Q: What does RPBE ΔSCF on r2SCAN+rVV10 geometries give for an N atom (bonded to 2 C and Ti) of intact adsorbed Ti(NMe2)4 on bare W(110) (coverage 0.88 per nm²) (remark: its lab check passed, but had no case like this; at best metastable, as a reacted form is lower; the hole is probably overscreened in this small cell; a charge-transfer final state, so the main line may lie higher)?
A: The N 1s BE (vs. EF, one-point calibration to experiment) is 397.91 eV.

Task: estimate the HSE06 ΔSCF on r2SCAN+rVV10 geometries result for an N atom (in C9H17N2Zr; bonded to 2 C and Zr, and to Hf of the surface; one of 2 alike) of the adsorbed product of the step ZrCp(NMe2)3 → Zr(C5H5)(NMe2)2* + NMe2* on bare monoclinic-phase HfO2 (-111) substrate (coverage 0.76 per nm²) (remark: its lab check passed, but had no case like this; the product may have lower forms).
Answer: N 1s core ionization energy (relative to the vacuum level of the surface with no adsorbate, calibrated using one experimental peak) 403.52 eV

Task: estimate the PBEsol ΔSCF on r2SCAN+rVV10 geometries result for an N atom (in C8H26N4Zr; bonded to H, 2 C and Zr; donating an H bond to O; one of 2 alike) of reacted Zr(NMe2)4 (turned into C8H26N4Zr (with H2 from the slab, on O)) on surface-hydroxylated anatase TiO2(001) (4.7 OH_t/nm²) (coverage 0.78 per nm²) (remark: its lab check passed, but had no case like this; the real surface's full reconstruction is left out; other products may be lower).
Answer: N 1s core ionization energy (relative to the vacuum level of the surface with no adsorbate, calibrated using one experimental peak) 405.01 eV

Task: estimate the PBEsol ΔSCF on r2SCAN+rVV10 geometries result for a surface N atom (bonded to 3 Al, and to B of the adsorbate; 0.1 Å below the adsorbate-free surface's top heavy atom) beside intact adsorbed BF3 on bare AlN(10-10) surface (coverage 1.08 per nm²) (remark: its lab check passed, but had no case like this; at best metastable, as a reacted form is lower; a bond of the surface opens).
Answer: N 1s core ionization energy (relative to the vacuum level of the surface with no adsorbate, calibrated using one experimental peak) 402.13 eV and N 1s CLS relative to the substrate component 0.77 eV

Task: estimate the r2SCAN ΔSCF on r2SCAN+rVV10 geometries result for an N atom (in C8H19HfN2O2; bonded to 2 C and Hf; one of 2 alike) of the adsorbed product of the step O-Hf(NEtMe)3* + AcOH → O-Hf(NEtMe)2(OAc)* + HNEtMe (earlier: Hf(NEtMe)4 binds at O-H and loses NEtMe as HNEtMe) on hydroxylated α-cristobalite SiO2(101) (single silanols, 4.9 OH/nm²) (coverage 0.61 per nm²) (remark: its lab check passed, but had no case like this; the product may have lower forms).
Answer: N 1s core ionization energy (relative to the vacuum level of the surface with no adsorbate, calibrated using one experimental peak) 402.69 eV

Task: estimate the r2SCAN ΔSCF on r2SCAN+rVV10 geometries result for an N atom (in C2H6N; bonded to 2 C, and to Si of the surface) of reacted Ti(NMe2)4 (split into C6H18FN3Ti (with F from the slab, with no bond to the surface) and C2H6N (on Si)) on Si(100)-(2×1), with one F on each dimer atom (coverage 0.85 per nm²) (remark: its lab check passed, but had no case like this; other products may be lower).
Answer: N 1s core ionization energy (relative to the vacuum level of the surface with no adsorbate, calibrated using one experimental peak) 404.21 eV

Task: estimate the RPBE ΔSCF on r2SCAN+rVV10 geometries result for a surface N atom (bonded to 5 Ti, and to B of the adsorbate; level with the adsorbate-free surface's top heavy atom) beside the adsorbed product of the step BCl3 → BCl2* + Cl* on bare TiN(100) surface (coverage 0.86 per nm²) (remark: its lab check passed, but had no case like this; the product may have lower forms).
Answer: N 1s BE (vs. EF, one-point calibration to experiment) 397.51 eV and N 1s CLS relative to the substrate component 0.29 eV

Task: estimate the HSE06 ΔSCF on r2SCAN+rVV10 geometries result for an N atom (bonded to N and O) of intact adsorbed N2O on bare β-Si3N4(0001) (coverage 0.67 per nm²) (remark: its lab check passed, but had no case like this; the surface is metastable, as it has a lower form; less sure, as electrons probably drifted into a level that the hole pulls down).
Answer: N 1s core ionization energy (relative to the vacuum level of the surface with no adsorbate, calibrated using one experimental peak) 406.93 eV and N 1s CLS relative to the substrate component 4.28 eV

Q: What does r2SCAN ΔSCF on r2SCAN+rVV10 geometries give for an N atom (in C4H12N2Ti; bonded to 2 C and Ti) of the adsorbed product of the step Ti(NMe2)3* → Ti(NMe2)2* + NMe2* (earlier: Ti(NMe2)4 dissociates at its bond to NMe2) on bare Mo(110) (coverage 0.89 per nm²) (remark: its lab check passed, but had no case like this; the product may have lower forms; the hole is probably overscreened in this small cell)?
A: The N 1s BE (vs. EF, one-point calibration to experiment) is 397.90 eV.

Q: What does r2SCAN ΔSCF on r2SCAN+rVV10 geometries give for an N atom (in C6H18N3Sn; bonded to 2 C and Sn, and to Cu of the surface) of reacted Sn(NMe2)4 (split into C6H18N3Sn (on Cu) and C2H6N (on Cu)) on uncovered (100) face of copper (coverage 0.99 per nm²) (remark: its lab check passed, but had no case like this; other products may be lower)?
A: The N 1s BE (vs. EF, one-point calibration to experiment) is 398.02 eV.

Q: What does r2SCAN ΔSCF on r2SCAN+rVV10 geometries give for a surface N atom (bonded to 3 Ga; accepting an H bond from N; 1.6 Å below the adsorbate-free surface's top heavy atom) beside reacted Hf(NMe2)4 (turned into C8H25HfN4 (with H from the slab, on F)) on GaN(10-10), with one F on each top Ga and one H on each top N (coverage 1.01 per nm²) (remark: its lab check passed, but had no case like this; other products may be lower)?
A: The N 1s core ionization energy (relative to the vacuum level of the surface with no adsorbate, calibrated using one experimental peak) is 402.75 eV, the N 1s CLS relative to the substrate component is -0.96 eV, the initial-state term of ΔEB(N 1s) relative to the substrate line is -1.13 eV and the screening component of the substrate-referenced nitrogen 1s binding-energy shift is 0.17 eV.

Q: What does PBEsol ΔSCF on r2SCAN+rVV10 geometries give for an N atom (in C8H24N4Ta; bonded to 2 C and Ta, and to Ni of the surface) of reacted Ta(NMe2)5 (split into C8H24N4Ta (on Ni and Si) and C2H6N (on Ni and Si)) on pristine (010) facet of Pnma NiSi (smallest lattice constant b) (coverage 0.44 per nm²) (remark: its lab check passed, but had no case like this; the thin slab distorts; the surface is metastable, as it has a lower form; other products may be lower)?
A: The N 1s BE (vs. EF, one-point calibration to experiment) is 399.40 eV.

Task: estimate the r2SCAN ΔSCF on r2SCAN+rVV10 geometries result for an N atom (bonded to 2 C and Si, and to Zr of the surface) of intact adsorbed SiH2(NEt2)2 on bare monoclinic-phase ZrO2 (-111) substrate (coverage 0.75 per nm²) (remark: its lab check passed, but had no case like this).
Answer: N 1s core ionization energy (relative to the vacuum level of the surface with no adsorbate, calibrated using one experimental peak) 403.56 eV

Q: What does HSE06 ΔSCF on r2SCAN+rVV10 geometries give for an N atom (in C6H18N3Ti; bonded to 2 C and Ti; one of 2 alike) of the adsorbed product of the step Ti(NMe2)4 → Ti(NMe2)3* + NMe2* on bare InP(110) surface (coverage 0.68 per nm²) (remark: its lab check passed, but had no case like this; the product may have lower forms)?
A: The N 1s core ionization energy (relative to the vacuum level of the surface with no adsorbate, calibrated using one experimental peak) is 403.44 eV.

Task: estimate the HSE06 ΔSCF on r2SCAN+rVV10 geometries result for an N atom (bonded to 2 C, and to Cu of the surface) of intact adsorbed pyridine on bare Cu2O(111) surface (coverage 0.81 per nm²) (remark: its lab check passed, but had no case like this; another termination may be more stable; the surface is metastable, as it has a lower form; includes a rearrangement of the slab; less sure, as electrons probably drifted into a level that the hole pulls down).
Answer: N 1s core ionization energy (relative to the vacuum level of the surface with no adsorbate, calibrated using one experimental peak) 405.58 eV